| Crystal | Space group | System | Theory | Remark | Result |
|---|---|---|---|---|---|
| Σ83 (735)[11-2] symmetric tilt grain boundary in rock-salt HfN | - | - | GGA-PBEsol | not checked against measurements | excess energy of the grain boundary per unit area 2.419 J m⁻² |
| bare α-Al2O3(0001) | - | ordered monolayer of the thiol C11H24S (R-SH → RS* + H*, R = undecyl, H* on a surface anion), 2.56 molecules per nm², 1 per cell | BEEF-vdW on rev-vdW-DF2 geometries | not checked against measurements | monolayer formation energy per molecule from the uncoated substrate and the vapor (negative values favorable) -1.83 eV |
| single gas-phase pair of neutral S and Ar atoms | - | lowest potential curve found, separated-atom asymptote set to zero | scalar-relativistic LDA | not checked against measurements | interatomic potential at 0.45 Å 931.6 eV; interatomic potential at 0.5 Å 698.0 eV; interatomic potential at 0.6 Å 423.2 eV; interatomic potential at 0.7 Å 278.1 eV; interatomic potential at 0.8 Å 188.4 eV; interatomic potential at 0.9 Å 124.8 eV |
| H atom loss from gaseous AlH$_2$(AsH$_3$) to form AlH(AsH$_3$) | - | - | CCSD(T)//ωB97X-D3(BJ) | not checked against measurements | 0 K bond dissociation energy 2.31 eV |
| rutile TiO2 | - | (100) film at +2% biaxial strain, space group Pnn2 | r²SCAN+rVV10 | not checked against measurements | O contribution to the valence band maximum 0.97; fractional contribution of titanium to the conduction band edge 0.96 |
| SiO$_2$ on the {0001} faces of 4H-SiC (structural model 4) | - | C atom (bonded to 1 H at 1.11 Å and 3 Si at 1.82 to 1.86 Å; bonded to the added H; 1.4 Å into the 4H-SiC from the interface at the Si face (0001) of 4H-SiC) at a regular C-C bond with added H (charge 0; spin moment 1 μB; 1.0 Å into the 4H-SiC from the interface at the Si face (0001) of 4H-SiC) in a stack | HSE | one small model of the interface; the passivant doesn't stay bonded at the defect; the named bond stays whole, and another breaks | C IAO charge (ground state) -1.05 e |
| single gas-phase pair of neutral Co and Cd atoms | - | lowest electronic state found, positive when Cd carries the partial positive charge | scalar-relativistic r²SCAN | - | dipole moment at a separation of 0.3 Å 1.37 D; dipole moment at a separation of 0.35 Å 1.50 D; dipole moment at a separation of 0.4 Å 1.92 D; dipole moment at a separation of 0.45 Å 1.09 D; dipole moment at a separation of 0.5 Å 0.70 D; dipole moment at a separation of 0.6 Å 1.44 D |
| gas-phase reaction MnF2 → MnF + F | - | - | a collision-limit estimate on ωB97M-V//PBE0-D3(BJ) | not checked against measurements | upper-limit estimate of log10(k$_∞$ / s⁻¹) at T = 200 °C -42.9; upper-limit estimate of log10(k$_∞$ / s⁻¹) at T = 300 °C -32.5; upper-limit estimate of log10(k$_∞$ / s⁻¹) at T = 400 °C -25.2 |
| Mn at the coincidence interface between Ru(0001) and β-Si$_3$N$_4$(0001) | - | solute coverage 1 atom per 1.58 nm², 25:3 coincidence cell, 30° rotation, Si$_3$N$_4$ strained 2.6% and 2.6% | GGA-PBEsol | the same calculation in r2SCAN missed its lab check; an idealized interface, with no sites tried inside the Si3N4 | Rice-Wang ΔW$_{sep}$ per solute, solute retained on the cleaved Ru surface (< 0 embrittling) 0.23 eV |
| TiN(111) covered by 2/3 ML O + 1/3 ML OH, both on the N sites that continue the bulk lattice | - | F atom (in C4HF5, which has no bond to the surface; bonded to C; F-C 1.34 Å) of reacted hexafluorobutadiene (split into C4HF5 (with H from the slab, with no bond to the surface) and HF (with H from the slab, with no bond to the surface)), at a coverage of 1.08/nm² | r²SCAN ΔSCF on r²SCAN+rVV10 geometries | not checked against measurements; an idealized termination; other products may be lower; a charge-transfer final state, so the main line may lie higher | F 1s binding energy shift relative to F bonded to C in gas-phase C$_4$F$_6$ (1.35 Å from its heavy neighbor), with the adsorbate-free surface's work function added -2.88 eV; final-state (screening) part of the F 1s shift (relative to F bonded to C in gaseous C4F6, 1.35 Å from its heavy neighbour, after adding the adsorbate-free surface's work function) -0.80 eV |
| wurtzite gallium mononitride | P6$_3$mc, #186 | Si-for-N substitution (Si$_\text{N}$), charge 0, spin 1/2, about C1 symmetry, nucleus: Ga with 4 N at 1.92 to 1.95 Å, 5.0 Å from the atom with the most spin | DD-PBE0 on HSE06 geometries | - | nuclear quadrupole coupling constant (NQCC) of gallium-69 -7.35 MHz; local spin population from Voronoi analysis 0.006 electrons |
| dried amorphous SiO2, with strained, exposed Si and 1.4 free OH per nm² | - | O atom (bonded to Ru, and to Si of the surface) of intact adsorbed RuO4, coverage 0.69 per nm² | HSE06 ΔSCF on r²SCAN+rVV10 geometries | not checked against measurements; one small patch, and a learned potential made the glass; the surface is metastable, as it has a lower form; less sure, as electrons probably drifted into a level that the hole pulls down | O 1s XPS chemical shift referenced to the O atom bonded to Ru in the free RuO$_4$ molecule -0.72 eV |
| V2AlC | P63/mmc | Co on V's site | PBEsol on r²SCAN geometries | - | local magnetic moment on Co 0.0 μ_B |
| a-HfO$_2$ (6.7 OH/nm²) | - | reaction O-[C4H12NSi]* + Hf(NEtMe)4 → O-Hf(NEtMe)3* + [C4H12NSi]NEtMe (Hf(NEtMe)4 = tetrakis(ethylmethylamido)hafnium) at a full inhibitor layer of bis(dimethylamino)dimethylsilane (bound by SiMe2(NMe2)2 + H* → SiC4H12N* + C2H7N; 1.7 per nm²), cell footprint 1.19 nm², gas pressure set to 10 Pa | transition-state theory on rev-vdW-DF2//r²SCAN+rVV10 | not checked against measurements; a higher saddle may lie on the way; from a constrained structure, not a true saddle; one patch of a glass that a learned potential made; other bonds change too; the true top may be higher; with estimated vibrations | log10 of the rate constant from the adsorbed state in s⁻¹ at 250 °C -7.2 |
| the gas-phase dissociation GeHEt3 → GeEt3 + H | - | - | ωB97M-V//ωB97X-D3(BJ) | not checked against measurements | 0 K bond dissociation energy 3.60 eV |
| InGaZnO$_4$ in the amorphous state | - | O atom (bonded to 2 In, 1 Ga and 1 Zn; 2.97 Å from the defect) at an O vacancy holding one H (charge -1; as H on metal; the missing O was bonded to 3 In; nearest metals In at 1.9 Å, In at 2.0 Å, In at 2.2 Å, Zn at 3.0 Å and In at 3.1 Å) | r²SCAN | such values missed their lab check; a learned potential made the glass; it may ionize in a larger cell; metals trap two of the electrons, and in HSE06 such forms are almost never as stable as charge +1 | oxygen-17 quadrupolar coupling C_Q 2.86 MHz; η$_Q$ 0.54 |
| reaction Ru(cod)(CO)3* → Ru(cod)(CO)2* + CO* on Ru(0001) | - | cod: 1,5-cyclooctadiene | harmonic transition-state theory on optB88-vdW//rev-vdW-DF2 | the same calculation in rev-vdW-DF2 missed its lab check on barriers; the saddle is mainly another motion than the bond's breaking | lg(k$_{rev}$/s⁻¹) at 300 °C, site-normalised, unit coverages 8.1; log10 of the reactive sticking coefficient at 300 °C 0.0 |
| gaseous Zn(OH)(dmap)⁺ | - | doublet, rearranged, cation of: (1-dimethylamino-2-propoxo)(hydroxo)zinc | ωB97X-D3(BJ) | - | shortest Zn–O distance 1.752 Å; internuclear separation R(Zn–N) 4.562 Å |
| protolytic cleavage of a ligand from Al(CH$_3$)$_3$ by HN(CH$_3$)$_2$ yielding Al(N(CH$_3$)$_2$)(CH$_3$)$_2$ and CH$_4$ in the gas phase | - | - | CCSD(T)//ωB97X-D3(BJ) | the same calculation in ωB97M-V missed its lab check on activation energies | ΔH‡ (298 K, singlet path, vs. separated reactants) 8.8 kJ/mol |
| transition state of the gas-phase reaction MoOF4 + SiH(OSiH3)3 → MoH(OSi(OSiH3)3)F4 | - | singlet path; second reactant: a molecular model of a hydride; surface modeled: silica | ωB97X-D3(BJ) | - | r(Si–H) for the bond being broken 1.72 Å; Mayer bond order of the breaking Si–H bond 0.36; forming Mo–H bond length 1.80 Å; MBO of the forming Mo–H bond 0.57; forming Si–O bond length 1.94 Å; MBO of the forming Si–O bond 0.53 |
| gas-phase reaction TaF3(OH)2 → TaF2(OH)2 + F | - | - | ωB97M(2)//PBE0-D3(BJ) | - | bond strength as the dissociation enthalpy at T = 298 K 586.0 kJ/mol |
| gas-phase ion-pair formation e⁻ + NHMe → CH3⁺ + NH⁻ + e⁻ | - | parent molecule: methylaminyl radical | ωB97M-V//ωB97X-D3(BJ) | not checked against measurements | thermochemical threshold E$_{th}$(0 K) 12.78 eV |
| uncovered (111) face of copper | - | surface Cu atom (bonded to H and 9 Cu; 0.1 Å above the adsorbate-free surface's top heavy atom; one of 3 alike) beside the adsorbed product of the step aniline → NHPh* + H* (aniline dissociates at a bond to H), at a coverage of 1.14/nm² | PBEsol ΔSCF on r²SCAN+rVV10 geometries | its lab check passed, but had no case like this; the product may have lower forms | E$_B$(Cu 2p3/2) (E$_F$ = 0, calibrated to one experimental line) 932.73 eV; ΔE$_B$(Cu 2p3/2) relative to the substrate line -0.08 eV |
| the reaction SiI2CH3* → CH3* + SiI2* on Si-terminated PtSi(011) (axes b < a < c) | - | - | harmonic transition-state theory on r²SCAN+rVV10//rev-vdW-DF2 | the same calculation in rev-vdW-DF2 missed its lab check on barriers | log10 of the forward rate constant in s⁻¹ at 200 °C -1.1; log10 of the forward rate constant in s⁻¹ at 300 °C 1.4; log10 of the forward rate constant in s⁻¹ at 400 °C 3.1; lg(k$_{rev}$/s⁻¹) at 300 °C, site-normalised, unit coverages -1.7 |
| alpha-GeSe | Pnma | interstitial N | HSE | a lower state may be missing; this method missed its lab check | highest stable defect charge state 1 e |
| CH$_3$NC(CH$_3$)NCH* dissociation to CH$_3$NC(CH$_3$)NC* + H* on the NiAl(110) surface exposing both Al and Ni | - | - | rev-vdW-DF2 | - | length of the breaking C-H bond in the transition state 1.64 Å; magnitude of the imaginary frequency at the transition state in the rigid-slab approximation 764 1/cm; net atomic Bader charges summed over the adsorbate in the transition state -1.72 e; ZPVE correction to the forward barrier height -0.14 eV |
| aqueous conversion of [Co(C2H3O3)(H2O)4]⁺ (octahedral, quartet, ligand bound by 1 alcohol OH and 1 carboxyl O, protonated at coordinated alcohol O) to [Co(C2H3O3)(H2O)5]⁺ (octahedral, quartet, ligand bound by 1 carboxyl O, protonated at alcohol O) | - | balanced by liquid water; ligand, in any protonation state: glycolate | LC-ωPBE-D3(BJ)/SMD//B3LYP-D4 with no outer waters | not checked against measurements | standard Gibbs free energy change at 25 °C 5.6 kJ/mol |
| aqueous-phase complex formation equilibrium [Ru(H$_2$O)$_6$]³⁺ + C$_6$H$_5$O⁻ ⇄ [Ru(C$_6$H$_5$O)(H$_2$O)$_5$]²⁺ + H$_2$O | - | ligand, in any protonation state: phenolate | PBE0-D3(BJ)/SMD//B3LYP-D4 with no outer waters | the same calculation in ωB97M-V/SMD missed its lab check; the method's mean absolute error on like measurements is 8.8 log units | lg K for complex formation at 25 °C 22.3 |
| HfO2/SiO2 on Si(001) (model 2) | - | Si dangling bond (backed by three Si) (charge 0; spin moment 1 μB; 0.6 Å into the Si from the Si/SiO2 interface at the channel's lower face; nearest its centre are Si at 0.0 Å, Si at 2.3 Å and Si at 2.3 Å) in a stack | PBEsol on HSE06 geometries | atoms' shifts narrowly missed their lab check; one small model of the interface | defect-induced initial-state ΔE$_B$(Si 2p) for one atom at a distance of 0.0 Å from the defect center 0.24 eV; initial-state ΔBE(Si 2p) due to the defect (single atom, lower ΔBE of 2 site types 2.3 Å from defect center) 0.04 eV; defect-induced ΔE$_B$(Si 2p) (initial state, one atom 2.3 Å from the defect center, higher of 2 distinct values there) 0.10 eV; defect-induced initial-state ΔE$_B$(Si 2p) for one atom at a distance of 2.4 Å from the defect center -0.01 eV; defect-induced initial-state ΔE$_B$(O 1s) for one atom at a distance of 3.3 Å from the defect center -0.01 eV; defect-induced initial-state ΔE$_B$(Si 2p) for one atom at a distance of 3.4 Å from the defect center 0.05 eV |
| wurtzite AlN with Y on 8.33% of the cation sites | - | (0001) film at -2% biaxial strain, one quasi-random Al44Y4N48 cell, single domain | r²SCAN | the same calculation in r2SCAN+rVV10 missed its lab check | piezoelectric charge constant d$_{33}$,f of a clamped film, perpendicular to the film plane 3.43 pm/V |
| dimerized (100) face of Si$_{0.5}$Ge$_{0.5}$ (2×1 reconstruction, every dimer atom singly Cl-terminated) | - | AsH3 adsorbed, cell footprint 1.22 nm², gas pressure set to 10 Pa | transition-state theory on r²SCAN+rVV10 | not checked against measurements; one random arrangement of the alloy | log10 of the equilibrium fractional coverage of the molecular (non-dissociated) precursor state at 250 °C, ignoring its reactions -8.9 |
| the aqueous cleavage of the Si-N bond of Si(NHSiH3)F2-NHSiH3 (a cluster model of silicon nitride) by HF2⁻ | - | 3 further explicit waters, etchant at 1 mol/L, an alternative to the lowest path found, associative path | PBE0-D3(BJ)/SMD//B3LYP-D4 | this method missed its lab check; ωB97M-V's Si-N barriers are far below those from measured etch rates | maximum Gibbs energy rise from the reactants or any minimum to a later transition state at 25 °C 34.5 kJ/mol |